DFT results

Ti2TaWC4 (R-3m)
functional: DFT (r2SCAN)
volume: 10.4 Å³ per atom

LiNbO2 (R3m), temperature: 300
functional: Boltzmann equation in PET-MAD, on a structure that the potential relaxed and DFT didn't
mean lattice thermal conductivity at 300 K by the Boltzmann equation in a learned potential: 15.26 W/(m K)
lattice thermal conductivity in its best direction at 300 K by the Boltzmann equation in a learned potential: 20.29 W/(m K)
lattice thermal conductivity in its worst direction at 300 K by the Boltzmann equation in a learned potential: 5.20 W/(m K)
ratio of the best direction's lattice thermal conductivity to the worst's at 300 K by the Boltzmann equation in a learned potential: 3.90
mean lattice thermal conductivity with one isotope of each element at 300 K by the Boltzmann equation in a learned potential: 15.35 W/(m K)
mean width of the phonons, as a share of their frequency, at 300 K by the Boltzmann equation in a learned potential: 2.84 %

YZr4N6 (Cmcm), (154) surface
functional: DFT (r2SCAN)
surface energy: 1.94 J/m²

ScSiSe (P4/nmm)
functional: DFT (PBEsol)
net moment: 0.00 μB per atom

Sc3SiSe2 (C2/c)
functional: DFT (r2SCAN)
density: 4.33 g/cm³
energy above competing phases: -4 meV/atom
cohesive energy: 5.18 eV/atom
states at Fermi level: 0.32 per eV per atom

NbAu4 (I4/mmm)
functional: DFT (r2SCAN)
spin polarisation of the current, negative for the minority spin: 0.00 %
lowest plasma frequency of any direction: 5.03 eV
highest plasma frequency of any direction: 6.61 eV
resistivity times mean free path: 10.3 10⁻¹⁶ Ω m²
resistivity times mean free path, along the best axis: 9.1 10⁻¹⁶ Ω m²
resistivity times mean free path, along the worst axis: 13.8 10⁻¹⁶ Ω m²

Sn4SiTe5 (R3m), (10-14) surface
functional: r2SCAN+rVV10
surface energy: 0.40 J/m²

Ca9Sn3Si4O16I8 (P1)
functional: r2SCAN+rVV10
volume: 20.1 Å³ per atom

FeNiB2 (P21/m)
functional: DFT (r2SCAN)
volume: 7.9 Å³ per atom

LaBeSi (P63/mmc)
functional: DFT (r2SCAN)
bulk modulus: 83 GPa

TaSi2 (I4/mmm), (101) surface
functional: DFT (PBEsol)
work function: 4.91 eV
expt.: TaSi2 (P6222): work function 4.71 eV (298 K)

ZnAl2SiN4 (P-42m)
functional: DFT (r2SCAN)
density: 4.11 g/cm³
energy above competing phases: 67 meV/atom
cohesive energy: 5.30 eV/atom

Sc2Mg3N (P-3m1)
functional: phonons alone in r2SCAN, at 300 K
mean free path of electrons at 300 K in r2SCAN: 6.9 nm

V2ReH (I-4m2), (1 0 3) facet, different surface termination
functional: DFT (r2SCAN)
surface energy: 2.69 J/m²

Mo2O3 (R-3c), temperature: 300, grain: 20
functional: r2SCAN+U
remark: without scattering by spins
lattice thermal conductivity in its best direction at 300 K by the Boltzmann equation in r2SCAN+U: 41.02 W/(m K)
mean lattice thermal conductivity with one isotope of each element at 300 K by the Boltzmann equation in r2SCAN+U: 31.39 W/(m K)
lattice thermal conductivity along a at 300 K by the Boltzmann equation in r2SCAN+U: 24.45 W/(m K)
lattice thermal conductivity along b at 300 K by the Boltzmann equation in r2SCAN+U: 24.45 W/(m K)
lattice thermal conductivity along c at 300 K by the Boltzmann equation in r2SCAN+U: 41.02 W/(m K)

MgIn2SnO6 (R3), temperature: 300, bands: hse06, carriers: electrons, doping: 19
functional: derived from HSE06 and from r2SCAN's bands fitted to HSE06's (with spin-orbit coupling)
theoretical band gap with spin-orbit coupling: 3.48 eV